{"compound": "Mg-doped monoclinic HfO2 (P21/c) with Mg on 3.12% of cation sites and charge-compensating vacancies on 1.56% of O sites", "system": "in-plane cell vectors of the polar phase's (111) plane scaled by +1% biaxial strain, own orientation of lowest energy, one special quasi-random Hf31MgO63 cell", "method": "r2SCAN+rVV10", "effective coordination number of magnesium": 5.7, "average length of bonds to Mg [angstrom]": 2.098, "effective coordination number of hafnium": 6.6, "average length of bonds to Hf [angstrom]": 2.116, "effective coordination number of oxygen": 3.4, "average length of bonds to O [angstrom]": 2.113}
{"compound": "ZrO2 in the tetragonal P42/nmc structure with Mg replacing 3.12% of the cations, charge-balanced by vacancies on 1.56% of the O sites", "system": "in-plane cell vectors of the polar phase's (001) plane scaled by -1% biaxial strain, own orientation of lowest energy, one special quasi-random Zr31MgO63 cell", "method": "r2SCAN+rVV10", "effective coordination number of magnesium": 5.0, "average length of bonds to Mg [angstrom]": 2.093, "effective coordination number of zirconium": 6.7, "average length of bonds to Zr [angstrom]": 2.149, "effective coordination number of oxygen": 3.4, "average length of bonds to O [angstrom]": 2.148}
{"compound": "monoclinic (P21/c) Hf0.5Zr0.5O2 with Mg on 3.12% of the cation sites and compensating vacancies on 1.56% of the O sites", "system": "clamped to the polar phase's (111) plane at -1% biaxial strain, in its own lowest orientation, one quasi-random Zr16Hf15MgO63 cell", "method": "r2SCAN+rVV10", "remark": "the monoclinic phase is strongly distorted", "effective coordination number of magnesium": 5.4, "average length of bonds to Mg [angstrom]": 2.101, "effective coordination number of hafnium": 6.3, "average length of bonds to Hf [angstrom]": 2.113, "effective coordination number of zirconium": 6.3, "average length of bonds to Zr [angstrom]": 2.126}
{"compound": "Hf0.5Zr0.5O2 in the tetragonal P42/nmc structure with Mg replacing 3.12% of the cations, charge-balanced by vacancies on 1.56% of the O sites", "system": "cell and ions relaxed to zero stress, single Zr16Hf15MgO63 SQS cell", "method": "r2SCAN+rVV10", "effective coordination number of magnesium": 4.8, "average length of bonds to Mg [angstrom]": 2.084, "effective coordination number of hafnium": 6.6, "average length of bonds to Hf [angstrom]": 2.135, "effective coordination number of zirconium": 6.7, "average length of bonds to Zr [angstrom]": 2.155}